When ordered PbZr0.5Ti0.5O3 (Amm2, #38) is calculated with GW (G0W0 from PBE), the theoretical min. direct gap is 2.953 eV.